{"formula": "WO3 (tungsten trioxide)", "sg": "Pm-3m", "case": "-1.5% uniaxial strain along [110], other dimensions held", "xc": "PET-OMAD-S (machine-learned potential)", "remark": "without LO-TO splitting", "highest optical phonon frequency at Γ [cm-1]": 621}